First-principles data

Task: estimate the DD-PBE0 result for one added water molecule (whole or as two hydroxyls) in amorphous In-Ga-Zn oxide (In:Ga:Zn = 1:2:1) (Fermi level at the conduction band minimum, against water vapour) (remark: a learned potential made the glass; not checked against measurements, and a related check on crystals missed; without dispersion).
Answer: formation-energy standard deviation over sites beside voids, charge 0, dissociated as 2 OH 0.35 eV

Task: estimate the rev-vdW-DF2 result for a bilayer of GaSe-type GaInSe2 (Se-Ga-In-Se from the bottom) on GaSe-type GaInSe2 (Se-In-Ga-Se from the bottom) sliding from AbbA BccB to AbbA CaaC stacking (sites labeled bottom to top, uppercase for anions and lowercase for cations) (remark: not checked against measurements; sensitive to the choice of valence shells).
Answer: interlayer binding energy per unit area 15.58 meV/Å², interlayer slip barrier 18.00 meV per unit cell, area-normalised energy barrier to interlayer sliding 1.364 meV/Å² and max. interlayer shear stress 305 MPa

Task: estimate the optB88-vdW//rev-vdW-DF2 result for CH2CHN(CH2)CH2 on Al-terminated Ni2Al3(10-11) (remark: the same calculation in rev-vdW-DF2 missed its lab check).
Answer: E_f [CH4(g)/NH3(g)/H2(g) reference] 2.78 eV

Task: estimate the r2SCAN meta-GGA result for an In atom (bonded to 5 O; 2.89 Å from the defect) at interstitial H (charge -1; as H on metal; nearest metals In at 1.9 Å, In at 2.0 Å, Zn at 2.7 Å, In at 2.9 Å and In at 3.5 Å) in amorphous In-Zn oxide (In:Zn = 5:1) (remark: not checked against measurements; a learned potential made the glass; usually not the lowest form at this charge; includes a lasting rearrangement of the glass; without the cell's charged background, about 0.2 eV higher per unit of positive charge; with the core hole its sign may differ).
Answer: initial-state indium 1s core-electron binding energy minus its mean value in the film without defects -0.12 eV and initial-state contribution to the In 1s binding energy shift, referenced to the same atom with no defect present 0.07 eV

Q: What does r2SCAN+rVV10 give for a polar Pca2_1 Hf0.5Zr0.5O2(001) slab between the O faces of two IrO2(100) electrodes shorted together (8 cation planes thick, ordered alloy, rutile IrO2 strained to fit the film, abrupt single-domain model, polarization counted from cubic fluorite, with 1/2 O removed for each outermost cation at its top interface, polarized toward the top interface, at the interface that the polarization points toward) (remark: not checked against measurements; an electrode reconstructed; the film became distorted at an interface; the film reconstructed here)?
A: The area-normalised count of contacts from film zirconium to electrode oxygen is 7.6 per nm², the smallest interatomic separation between film-side Zr and electrode-side O is 2.00 Å, the average Zr(film)–O(electrode) bond length is 2.15 Å, the area-normalised count of contacts from film oxygen to electrode iridium is 3.8 per nm², the smallest interatomic separation between film-side O and electrode-side Ir is 2.00 Å and the average O(film)–Ir(electrode) bond length is 2.04 Å.

Q: What does rev-vdW-DF2//r2SCAN+rVV10 give for ZnEt2 adsorbed on bare Ge(111), with adatoms and rest atoms (2×2) (coverage 0.60 per nm², intact) (remark: the same calculation in r2SCAN+rVV10 missed its lab check; at best metastable, as a reacted form is lower in r2SCAN+rVV10)?
A: The adsorption energy E_ads (negative = exothermic) is -0.55 eV.

Q: What does LAK on r2SCAN geometries give for an O atom (bonded to 1 In, 2 Ga and 1 Zn; 3.60 Å from the defect) at interstitial H (charge +1; as a hydroxyl; nearest metals Ga at 2.4 Å, Zn at 2.5 Å, Ga at 3.2 Å, Ga at 3.3 Å and In at 3.4 Å) in a-InGaZnO4 (cooling rate 270 K/ps) (remark: such values missed their lab check; a learned potential made the glass)?
A: The oxygen-17 quadrupolar coupling C_Q is 4.26 MHz.

Q: What does PBEsol ΔSCF on HSE06 geometries give for an O atom (bonded to 3 Al at 1.76 to 1.84 Å; 3.4 Å from the defect's centre; 2.3 Å into the amorphous Al2O3 from the interface) at a Ga dangling bond (backed by two As and one O) with added F (charge 0; 0.1 Å into the In0.5Ga0.5As from the interface) in a stack of Al2O3 on cation-terminated In0.5Ga0.5As(001) (remark: atoms' shifts narrowly missed their lab check; one small model of the interface; the alloy is an ordered stand-in)?
A: The O 1s chemical shift from the average binding energy in the bulk-like region of the amorphous Al2O3 in the absence of the defect is -0.30 eV, the O 1s initial-state shift with respect to the average binding energy in the interior of the amorphous Al2O3 without the defect is -0.16 eV and the O 1s binding energy shift arising from final-state effects, relative to the average line inside the amorphous Al2O3 in the absence of the defect is -0.14 eV.